First-principles data

At the MN15-L level, Hf3SSeTe4 (space group P3m1, #156) (at p = 2 GPa) shows a computed band gap of 0.00 eV.

According to SevenNet-l3i5 (machine-learned potential), Fe3InCd2 (space group P4/mmm, #123) has a bulk modulus K of 136 GPa.